DFT results

| Crystal | Symmetry | Case | Theory | Remark | Result |
|---|---|---|---|---|---|
| reaction Ru(Me-amd)2(CO)2* → Ru(CH3NC(CH3)NCH2)(Me-amd)(CO)2* + H* on Ru(0001) precovered with 15.7 Zn per nm² | - | 1.59 nm² cell, Me-amd: N,N'-dimethylacetamidinate | harmonic transition-state theory on r2SCAN+rVV10//rev-vdW-DF2 | the same calculation in rev-vdW-DF2 missed its lab check on clean surfaces' barriers; may be too fast, as any rise to the separated fragments isn't counted | log10 of the rate constant of the forward reaction in s⁻¹ at 200 °C 0.4; log10 of the rate constant of the forward reaction in s⁻¹ at 300 °C 2.5; log10 of the rate constant of the forward reaction in s⁻¹ at 400 °C 3.9; log10 of the reactive sticking coefficient at 300 °C -10.0 |
| hydroxylated monoclinic HfO2(-111), with 2.3 terminal OH and 2.3 bridging OH per nm² | - | N atom (in C9H23HfN3; bonded to 2 C and Hf) of the adsorbed product of the step O-Hf(NEtMe)3* + O → O-Hf(NEtMe)2(NMeCHMe)* + OH (earlier: Hf(NEtMe)4 binds at O-H and loses NEtMe as HNEtMe), coverage 0.76 per nm² | PBEsol ΔSCF on r2SCAN+rVV10 geometries | its lab check passed, but had no case like this; the product may have lower forms | BE(N 1s) relative to E_vac of the surface prior to adsorption (single-line experimental calibration) 403.27 eV |
| O-site C near the a-Al₂O₃/a-InGaZn₄O₇ interface | - | 1.9 Å into the amorphous InGaZn4O7 from interface 1 | DFT-r2SCAN | one site in one model; one charge is only metastable; the glass itself may hold the carrier; includes a wider rearrangement of the stack; an unsure charge correction; the same calculation in HSE06 missed its lab check | Fermi level above the amorphous InGaZn₄O₇ VBM at which charge states +6 and +4 have equal formation energy 1.93 eV; Fermi level above the amorphous InGaZn₄O₇ VBM at which charge states +6 and -2 have equal formation energy 1.47 eV |
| Si vacancy near the interface of nitrided SiO₂ on the polar faces of 4H-SiC | - | 0.6 Å into the 4H-SiC from interface 1, the Si face, (0001), of 4H-SiC against nitrided SiO2, at a site bonded to 3 C + 1 N | HISS | one site in one model; shallow levels aren't counted; the defect moves or rebonds away from this site; a broken-symmetry spin state | stable charge state at the VBM of 4H-SiC 2 e; lowest-formation-energy charge state at the 4H-SiC conduction band minimum -3 e |
| C (carbon) | Fd3̄m | Au_C defect, net spin 2 μB at charge -1 and 1 μB at charge -2 | DFT-HSE06 | - | ε(-/2-) − E_v 4.60 eV; E_c − ε(-/2-) 0.70 eV |
| beta-trisilicon tetranitride | P6₃/m | C_Si–v_N pair, on the N site with 3 Si neighbours at a mean 1.73 Å, net spin 0 μB at charge +3 and 1 μB at charge +2 | DD-r2SCAN | one charge is never the lowest (negative U); the carrier changes its orbital on the way; from an extrapolated curve; such barriers missed their lab check, and real ones can be far lower | E_b,n (classical, CC diagram, q = +3 before capture) 1.14 eV |
| Ge (germanium) | - | P_Ge–Sn_Ge pair, at the measured lattice, charge +1, C3v symmetry | DFT-r2SCAN | - | average P–Ge bond length (3 bonds of the defect P, 64-site supercell, single k-point) 2.406 Å; total spin magnetic moment 0 Bohr magnetons |
| the gas-phase reaction MoOCl4 + Si(NH2)(OSiH3)3 → MoO(NH2)Cl3 + SiCl(OSiH3)3 | - | second reactant: a molecular model of an amino group on oxide; surface modeled: silicon oxynitride | ωB97X-D3(BJ) | - | molar reaction entropy Δ_rS at T = 298 K and p = 1 bar 19.0 J/(mol K) |
| amorphous ternary oxide containing gallium and zinc in a mole ratio of 2 to 1 | - | O atom (of those within 4 Å) whose 1s level changes most at interstitial H (charge -1) | r2SCAN ΔSCF | not checked against measurements; a learned potential made the glass; without the cell's charged background, about 0.2 eV higher per unit of positive charge; some sites include a lasting rearrangement of the glass; most sites probably have a lower form | avg. ΔBE(O 1s) (32 sites, vs. mean O BE of the defect-free film) -0.30 eV; O 1s core-level binding energy shift relative to the O average in the defect-free film (minimum over 32 sites) -1.07 eV; highest of 32 site-resolved oxygen 1s binding-energy shifts, with the oxygen mean in the defect-free film taken as zero 0.73 eV; mean O 1s binding-energy shift of the 14 sites coordinated by 2 Ga and 1 Zn, referenced to the mean for O in the defect-free film -0.39 eV; mean O 1s binding-energy shift of the 4 sites coordinated by 2 Ga and 2 Zn, referenced to the mean for O in the defect-free film -0.04 eV; mean shift in O 1s core-electron binding energy (ΔCEBE) across the 7 sites whose first coordination shell is 3 Ga, measured from the O average in the defect-free film -0.01 eV |
| LaAlO₃ glass | - | reaction Al-O + CH3OH → Al-OCH3 + H-O of one molecule with one Al-O bond, at the bond with the lowest transition state found | PBE0-D3(BJ) on r2SCAN+rVV10 geometries | barely checked against measurements; a learned potential made the glass; probably about 0.2 eV too low, to judge by coupled cluster on molecules; the search is unsure in glasses with a metal; the molecule may have easier ways to react; the attacked bond doesn't fully break | barrier to reaction from the molecule's energetically most favourable state beside the bond 0.41 eV |
| cubic SrTiO₃ (Pm-3m) containing 2.1×10²¹ cm⁻³ substitutional Cl on O sites (4.17% site fraction) | - | periodic array of neutral dopants, at the undoped r2SCAN lattice, no spin-orbit coupling | HSE06 on r2SCAN geometries | not checked against measurements; forms that distort the whole host were lower | E_V(doped) − E_V(undoped) with the host cores aligned -0.070 eV; unfolded spectral weight of the valence band maximum 96 %; Cl share of the VB edge 3.6 %; shift of the conduction band minimum on doping, referenced to the host atomic cores -0.016 eV; Bloch character retained by the conduction band edge 85 %; Cl share of the CB edge 1.1 % |
| additional Ar atom in a-MoN | - | in one cell, at the most stable site, with nearby atoms Mo 2.82, Mo 2.86, N 2.92, N 2.96, N 3.10, N 3.21, N 3.23, Mo 3.31, Mo 3.35, Mo 3.39, Mo 3.43 Å away, without zero-point energy | DFT-r2SCAN | not checked against measurements; the glass itself settled at a site, which makes this unsure; a most stable site has a host atom moved to another place, and a lower one may have been missed; a learned potential made the glass | solution energy at the most stable site per atom, relative to Ar gas 2.76 eV |
| amorphous In-Ga-Zn-O (In:Ga:Zn = 10:1:1) | - | In atom (bonded to 5 O; 3.00 Å from the defect) at an O vacancy holding one H (charge -1; as H on metal; the missing O was bonded to 3 In; nearest metals In at 1.8 Å, In at 2.2 Å, In at 2.2 Å, In at 2.9 Å and In at 3.6 Å) | LAK on r2SCAN geometries | such values missed their lab check, which had only other elements; a learned potential made the glass; it may ionize in a larger cell; metals trap two of the electrons, and in HSE06 such forms are almost never as stable as charge +1 | ¹¹⁵In quadrupolar coupling constant C_Q -94 MHz |
| outward hopping of N atoms at the CoSi(100) surface with Co/Si termination | - | the most weakly bound atom of an adsorbed layer of 5.1 N atoms/nm² (4 per cell), with the others left on the surface, from its most stable site 2.15 to 4.3 Å deep to that up to 2.15 Å deep | r2SCAN+rVV10 on rescaled rev-vdW-DF2 geometries | not checked against measurements; the slab may have a lower magnetic state; the saddle leads to a state with another adatom moved; not the effective barrier, as the route passes a lower minimum that would trap the atom | energy of the saddle point relative to the starting site, without zero-point energy 1.02 eV |
| Ta (elemental tantalum) | Im3̄m | Ta-site Pd impurity at the screw dislocation (b = 1/2⟨111⟩), Burgers vector 1/2⟨111⟩, line along ⟨111⟩, one defect per 8.5 Å of line | DFT-PBEsol | the same calculation in r2SCAN missed its lab check; only the best place tried, as it's hardly bound or is repelled | dislocation binding energy E_b (E_b > 0 means attraction) -0.07 eV |
| gaseous Mo(CH3)3Cl | - | - | PW6B95-D3(BJ)//ωB97X-D3(BJ) | the singlet is spin-contaminated, so the true gap may be twice this | ΔE_ST (singlet minus triplet) 39.1 kJ/mol |